First-principles data

With r2SCAN+rVV10, we obtain for the band of the bend of SiH bonded to three Si (8 modes per cell) beside the reacting site before the step BCl3(g) → BCl2* + Cl* (at two bonded surface atoms (bare Si and bare Si)) on Si(110) slab with H atoms on the remaining surface sites (1.3 nm² cell) (remark: not checked against measurements) an infrared band strength per cell for out-of-plane polarisation of 4.6 km/mol.
With rev-vdW-DF2, we obtain for an adlayer of CH3O on Al-terminated Ni2Al3(10-11) (1.21 nm² cell) (remark: not checked against measurements; the surface itself rearranges; may be far too high, as forms that rebuild the surface were set aside) an adlayer formation energy per adsorbate at 11.6 nm⁻², from CH4(g), H2O(g) and H2(g) of -0.03 eV.
Calculations on V2AlC (space group #194) (MAX-phase structure, in tension along [0001], other stresses relaxed) with DFT (r2SCAN) yield a strain energy at 1% tensile strain of 1.1 meV atom⁻¹, a strain energy at 2.5% tensile strain of 6.7 meV atom⁻¹, a strain energy at 5% tensile strain of 26.1 meV atom⁻¹, a strain energy at 7.5% tensile strain of 57.1 meV atom⁻¹, a strain energy at 10% tensile strain of 98.1 meV atom⁻¹ and a strain energy at 12.5% tensile strain of 147.2 meV atom⁻¹.
Calculations on a wurtzite-phase AlN(0001) layer between two platinum (111) contacts held at the same potential (8 cation planes thick, fcc Pt strained to fit the film, abrupt single-domain model, with 1/3 N removed for each outermost cation at its top interface, polarized away from the top interface, at the interface that the polarization points toward) with r2SCAN+rVV10 (remark: not checked against measurements; an electrode reconstructed) yield an interfacial Al–Pt contact density (Al in the film, Pt in the electrode) of 20.0 per nm², a shortest Al(film)–Pt(electrode) distance of 2.50 Å and a mean contact distance d(Al_film–Pt_electrode) of 2.69 Å.